Calculated properties

Formula	Space group	Case	Method	Remark	Result
hafnium molybdenum antimonide HfMoSb₄	Cm, #8	temperature: 300, mass of: Hf, mass: 96.0	Boltzmann equation in r²SCAN, with Hf's mass set to 96	without scattering by electrons	κ_L along b at 300 K (r2SCAN, phonon BTE, modified mass for one element) 7.20 W m⁻¹ K⁻¹; κ_ph ∥ c (300 K, phonon BTE, DFT-r2SCAN, modified mass for one element) 7.66 W m⁻¹ K⁻¹
indium aluminum nitride In₂AlN₃	Cmc2₁, #36	-	the Wannier-Mott model (on r²SCAN's masses and permittivity)	by the Wannier-Mott model	computed excitonic binding energy entering the optical bandgap 0.04 eV
Ga2SiTe	I-42d	(110) surface	r2SCAN	-	ionization energy 5.0 eV
Zn₂GaO₂N	Cmc2₁, #36	temperature: 600, bands: hse06, carriers: electrons, doping: 19	strained cells' levels (r²SCAN, without spin-orbit coupling)	-	conduction-band deformation potential 4.5 eV
huntite (CaMg₃(CO₃)₄)	-	-	r2SCAN	-	high-frequency relative permittivity 2.64; lowest zone-center optical phonon frequency 62 1/cm; frequency of the highest optical mode at the Γ point (LO–TO splitting included) 1622 1/cm; mean wavenumber of the polar vibrational modes 116 1/cm
intermetallic ErFeAl	Amm2, #38	-	r2SCAN	-	atomic volume 18 A^3/atom
niobium platinum silicide NbPtSi	Pnma, #62	-	the Boltzmann equation for a metal (on r²SCAN's electron-phonon coupling, with PBEsol's spin-orbit correction)	-	electron MFP at 300 K (r²SCAN, incl. SOC correction if any) 2.1 nm; ρ_ph(300 K) from r2SCAN with any SOC correction 122.82 uOhm cm; electrical resistivity of a square nanowire 8 nm wide at 300 K (r2SCAN, with any SOC correction) 121.6 uOhm cm; electron transport relaxation time τ_tr at 300 K (Drude model, r2SCAN, incl. any SOC correction) 6.3 fs; electrical resistivity anisotropy ratio (max/min) 1.69; phonon contribution to the resistivity at T = 300 K along the best-conducting axis 99.05 uOhm cm
Fe13Pt3	Pm-3m	(111) surface	r2SCAN	-	surface energy σ 2.4 J m⁻²
inverse trirutile Cr2WO6	P42/mnm	temperature: 300, grain: 50	r2SCAN	-	four-phonon scattering fraction for heat-carrying modes at 300 K from the Boltzmann transport equation with r2SCAN 2.9 %; phonon mean free path at which the normalized cumulative κ_L reaches 0.5 (BTE with r2SCAN, T = 300 K) 156.4 nm
strontium vanadium oxide Sr₂VO₄	Fd3̄m, #227	-	HSE06	-	optical birefringence at a wavelength of 193 nm based on the HSE06 electronic structure 0.301; 193 nm refractive index calculated with the HSE06 hybrid functional 2.29
thallium tin selenide TlSn₂Se₃	Immm, #71	-	r²SCAN+rVV10	-	transparency bandwidth above the lowest plasmon energy 0.00 eV; width of the hyperbolic energy window 0.11 eV; chroma 5; lightness in CIE L*a*b* colour space 78; a* -3; CIELAB b* -4
LiPbP3O9	P-1	-	r²SCANh, of the electrons alone, at long wavelengths	-	optical anisotropy Δn 0.029; index of refraction 1.678